Computed values

At the DD-PBE0 on HSE06 geometries level, the sulfur–zirconium complex (S_O–Zr_Hf) in baddeleyite-type hafnium dioxide (charge +1, spin 1/2, on the O site with 3 Hf at a mean 2.08 Å, about C1 symmetry) (remark: this charge is never the stable one) shows a spin population summed over all Hf atoms of 0.00 electrons, a spin population summed over all O atoms of 0.43 electrons, a spin population summed over all S atoms of 0.54 electrons and a spin population summed over all Zr atoms of 0.02 electrons.
According to HSE06 hybrid DFT, the phosphorus–vacancy complex (P_Si–V_Hf) in zircon-type hafnium orthosilicate (charge 0, spin 1/2, about C1 symmetry) (remark: this charge is never the stable one) has a spin population summed over all Hf atoms of -0.01 electrons, a spin population summed over all O atoms of 1.01 electrons, a spin population summed over all P atoms of 0.00 electrons and a spin population summed over all Si atoms of -0.01 electrons.